Relaxed structures from a DFT study of B on Al's site next to Ge on Al's site in AlN (P63mc)

They can include metastable forms, forms that only their symmetry keeps from distorting, and reference structures, such as a clean host or a free molecule. Many lattices were held, and may come from another functional. Learned potentials proposed many of the starting structures, and made any amorphous part.

A supercell with the defect (34 Al, 1 B, 1 Ge and 36 N atoms, charge -1), relaxed in r2SCAN:
72
Lattice="-7.7678 -2.6908 -4.9789 7.7678 2.6908 -4.9789 4.6607 -8.0725 4.9789" pbc="T T T"
N -1.582 -0.918 -8.067
N 1.543 -0.892 -8.073
Al -0.008 -1.806 -7.476
N 4.671 -4.485 -5.554
N 1.622 -4.45 -5.554
N -3.113 -1.828 -5.618
N 0.001 -1.796 -5.575
N 3.151 -1.648 -5.599
N 4.559 0.774 -5.596
N -1.444 -4.536 -5.432
Al 1.567 -6.265 -4.968
Al 4.64 -6.286 -4.976
Al -3.06 -3.617 -5.012
Al 3.175 -3.498 -4.984
Al -1.571 -0.918 -4.992
Al 1.523 -0.857 -4.95
Al 6.156 1.705 -4.981
Al 0.06 -3.582 -4.936
B 4.073 -0.564 -4.926
N 4.037 -0.542 -3.543
N -1.563 -6.284 -3.06
N 1.557 -6.254 -3.069
N 4.639 -6.274 -3.076
N 7.758 -6.299 -3.093
N -4.64 -6.25 -3.073
N -3.094 -3.601 -3.127
N 0.022 -3.575 -3.058
N 6.252 -3.639 -3.065
N 3.124 -3.547 -3.09
N -1.609 -0.915 -3.079
N 1.42 -0.883 -3.058
N 7.839 -0.908 -3.07
Al 3.045 -1.74 -2.55
Al -3.1 -7.164 -2.472
Al 3.091 -7.186 -2.492
Al 6.197 -7.171 -2.493
Al 1.572 -4.458 -2.474
Al 4.665 -4.466 -2.486
Al 7.793 -4.507 -2.482
Al -4.64 -4.447 -2.509
Al -3.144 -1.847 -2.506
Al -0.062 -1.807 -2.462
Al 9.361 -1.793 -2.473
Ge 6.121 -1.731 -2.457
Al 4.591 0.91 -2.549
Al -0.012 -7.123 -2.448
Al -1.55 -4.486 -2.441
N -1.572 -9.866 -0.591
N 0.026 -7.198 -0.561
N 3.099 -7.19 -0.59
N 6.175 -7.15 -0.59
N -1.441 -4.555 -0.617
N 1.605 -4.477 -0.579
N 4.675 -4.472 -0.586
N 7.798 -4.502 -0.586
N 10.855 -4.537 -0.58
N -0.023 -1.812 -0.569
N 3.119 -1.77 -0.636
Al -0.001 -8.988 -0.015
Al -1.531 -6.251 0.003
Al 1.555 -6.27 0.009
Al 4.632 -6.264 0.006
Al 7.731 -6.283 0.037
Al -0.016 -3.628 -0.005
Al 3.129 -3.562 -0.003
Al 6.251 -3.621 0.043
Al 1.539 -0.899 -0.018
N 1.565 -6.276 1.913
N 4.624 -6.267 1.907
N 7.703 -6.176 1.925
Al 3.094 -7.197 2.497
Al 6.187 -7.157 2.487

A supercell with the defect (34 Al, 1 B, 1 Ge and 36 N atoms, charge -1), relaxed in HSE06:
72
Lattice="-7.7678 -2.6908 -4.9789 7.7678 2.6908 -4.9789 4.6607 -8.0725 4.9789" pbc="T T T"
N -1.582 -0.918 -8.067
N 1.542 -0.893 -8.073
Al -0.009 -1.808 -7.476
N 4.671 -4.484 -5.553
N 1.623 -4.449 -5.554
N -3.113 -1.828 -5.619
N 0.002 -1.796 -5.574
N 3.155 -1.644 -5.6
N 4.558 0.769 -5.598
N -1.441 -4.538 -5.439
Al 1.568 -6.265 -4.968
Al 4.641 -6.286 -4.976
Al -3.058 -3.619 -5.016
Al 3.176 -3.496 -4.984
Al -1.571 -0.919 -4.992
Al 6.155 1.704 -4.982
Al 0.061 -3.583 -4.935
Al 1.526 -0.857 -4.949
B 4.071 -0.562 -4.934
N 4.026 -0.535 -3.553
N -1.564 -6.284 -3.06
N 1.557 -6.253 -3.068
N 4.64 -6.273 -3.075
N 7.757 -6.298 -3.093
N -4.641 -6.25 -3.072
N -3.093 -3.602 -3.131
N 0.022 -3.575 -3.058
N 6.252 -3.628 -3.06
N 3.125 -3.545 -3.09
N -1.609 -0.915 -3.078
N 1.419 -0.884 -3.056
N 7.828 -0.914 -3.065
Al 3.049 -1.738 -2.552
Al 4.591 0.907 -2.551
Al -3.101 -7.164 -2.472
Al 3.091 -7.186 -2.493
Al 6.197 -7.172 -2.493
Al 1.572 -4.457 -2.473
Al 4.666 -4.465 -2.486
Al 7.792 -4.506 -2.482
Al -4.64 -4.446 -2.51
Al -3.144 -1.847 -2.508
Al -0.062 -1.808 -2.462
Al 9.36 -1.793 -2.474
Ge 6.122 -1.733 -2.453
Al -0.012 -7.122 -2.447
Al -1.55 -4.486 -2.44
N -1.572 -9.866 -0.591
N 0.026 -7.198 -0.559
N 3.099 -7.19 -0.589
N 6.176 -7.15 -0.589
N -1.443 -4.555 -0.616
N 1.605 -4.477 -0.578
N 4.676 -4.472 -0.585
N 7.8 -4.503 -0.585
N 10.855 -4.538 -0.579
N -0.024 -1.813 -0.567
N 3.119 -1.77 -0.636
Al -0.001 -8.988 -0.016
Al 1.556 -6.271 0.01
Al 4.632 -6.264 0.006
Al 7.733 -6.285 0.039
Al -1.53 -6.249 0.004
Al -0.017 -3.63 -0.004
Al 3.129 -3.561 -0.003
Al 6.253 -3.622 0.044
Al 1.538 -0.9 -0.019
N 1.565 -6.276 1.914
N 4.624 -6.267 1.908
N 7.704 -6.174 1.927
Al 3.095 -7.197 2.498
Al 6.188 -7.157 2.486

A supercell with the defect (34 Al, 1 B, 1 Ge and 36 N atoms, charge -1), relaxed in PBEsol:
72
Lattice="-7.7678 -2.6908 -4.9789 7.7678 2.6908 -4.9789 4.6607 -8.0725 4.9789" pbc="T T T"
N -1.579 -0.917 -8.065
N 1.544 -0.893 -8.073
Al -0.008 -1.806 -7.476
N 4.669 -4.487 -5.553
N 1.622 -4.448 -5.553
N -3.111 -1.827 -5.617
N 0.007 -1.795 -5.573
N 3.166 -1.651 -5.6
N 4.569 0.763 -5.599
N -1.446 -4.536 -5.439
Al 1.567 -6.264 -4.969
Al 4.64 -6.288 -4.976
Al -3.058 -3.618 -5.015
Al 3.175 -3.496 -4.986
Al -1.567 -0.918 -4.992
Al 1.537 -0.86 -4.95
Al 6.155 1.704 -4.983
Al 0.059 -3.582 -4.936
B 4.099 -0.578 -4.94
N 4.052 -0.549 -3.547
N -4.644 -6.252 -3.073
N -1.566 -6.281 -3.057
N 1.557 -6.253 -3.069
N 4.64 -6.275 -3.074
N 7.758 -6.296 -3.093
N -3.096 -3.6 -3.132
N 0.017 -3.577 -3.054
N 6.246 -3.63 -3.063
N 3.123 -3.549 -3.089
N -1.607 -0.914 -3.081
N 1.427 -0.886 -3.057
N 7.825 -0.909 -3.068
Al -3.103 -7.166 -2.472
Al 3.091 -7.186 -2.493
Al 6.199 -7.171 -2.493
Al 1.57 -4.458 -2.474
Al 4.664 -4.468 -2.486
Al 7.789 -4.504 -2.483
Al -4.641 -4.449 -2.511
Al -3.142 -1.845 -2.509
Al -0.061 -1.807 -2.462
Al 9.355 -1.792 -2.474
Al 3.052 -1.743 -2.548
Ge 6.102 -1.722 -2.465
Al 4.597 0.908 -2.546
Al -0.012 -7.121 -2.448
Al -1.558 -4.483 -2.439
N -1.571 -9.865 -0.591
N 0.022 -7.192 -0.559
N 3.098 -7.189 -0.589
N 6.18 -7.151 -0.589
N -1.481 -4.534 -0.603
N 1.595 -4.476 -0.577
N 4.674 -4.473 -0.584
N 7.8 -4.505 -0.585
N 10.854 -4.539 -0.578
N -0.022 -1.811 -0.567
N 3.12 -1.771 -0.635
Al -0.001 -8.986 -0.016
Al 1.555 -6.269 0.011
Al 4.634 -6.266 0.006
Al 7.74 -6.291 0.037
Al -1.538 -6.246 0.003
Al -0.025 -3.626 -0.004
Al 3.126 -3.562 -0.003
Al 6.251 -3.623 0.042
Al 1.54 -0.9 -0.019
N 1.563 -6.275 1.915
N 4.626 -6.268 1.908
N 7.709 -6.178 1.928
Al 3.095 -7.196 2.497
Al 6.192 -7.158 2.486

A supercell with the defect (34 Al, 1 B, 1 Ge and 36 N atoms, charge -1), relaxed in RPBE:
72
Lattice="-7.7678 -2.6908 -4.9789 7.7678 2.6908 -4.9789 4.6607 -8.0725 4.9789" pbc="T T T"
N -1.579 -0.917 -8.065
N 1.544 -0.892 -8.073
Al -0.007 -1.805 -7.476
N 4.669 -4.487 -5.553
N 1.622 -4.448 -5.553
N -3.111 -1.827 -5.617
N 0.008 -1.795 -5.573
N 3.166 -1.655 -5.603
N 4.572 0.765 -5.601
N -1.445 -4.536 -5.429
Al 1.567 -6.264 -4.97
Al 4.64 -6.288 -4.977
Al -3.058 -3.619 -5.014
Al 3.175 -3.497 -4.986
Al -1.566 -0.918 -4.992
Al 1.538 -0.86 -4.951
Al 6.156 1.705 -4.983
Al 0.06 -3.582 -4.934
B 4.102 -0.58 -4.941
N 4.056 -0.552 -3.547
N -4.644 -6.252 -3.073
N -1.566 -6.282 -3.055
N 1.557 -6.253 -3.069
N 4.639 -6.276 -3.075
N 7.758 -6.295 -3.094
N -3.096 -3.6 -3.131
N 0.018 -3.577 -3.052
N 6.245 -3.634 -3.066
N 3.123 -3.549 -3.089
N -1.607 -0.913 -3.081
N 1.427 -0.886 -3.056
N 7.829 -0.906 -3.072
Al -3.103 -7.166 -2.472
Al 3.091 -7.186 -2.493
Al 6.199 -7.171 -2.494
Al 1.57 -4.458 -2.474
Al 4.663 -4.469 -2.487
Al 7.789 -4.504 -2.483
Al -4.641 -4.449 -2.513
Al -3.142 -1.845 -2.511
Al -0.062 -1.806 -2.461
Al 9.355 -1.791 -2.474
Al 3.053 -1.744 -2.547
Ge 6.095 -1.718 -2.465
Al 4.598 0.908 -2.545
Al -0.011 -7.12 -2.448
Al -1.559 -4.482 -2.437
N -1.57 -9.865 -0.591
N 0.022 -7.191 -0.559
N 3.098 -7.189 -0.589
N 6.18 -7.152 -0.59
N -1.489 -4.528 -0.599
N 1.595 -4.476 -0.578
N 4.674 -4.473 -0.584
N 7.8 -4.506 -0.585
N 10.855 -4.539 -0.578
N -0.022 -1.811 -0.567
N 3.12 -1.771 -0.635
Al -0.001 -8.985 -0.017
Al 1.555 -6.269 0.011
Al 4.634 -6.266 0.005
Al 7.741 -6.292 0.036
Al -1.539 -6.244 0.001
Al -0.027 -3.627 -0.006
Al 3.126 -3.562 -0.003
Al 6.251 -3.624 0.044
Al 1.54 -0.899 -0.02
N 1.563 -6.275 1.916
N 4.626 -6.269 1.908
N 7.709 -6.177 1.928
Al 3.094 -7.196 2.497
Al 6.192 -7.158 2.485
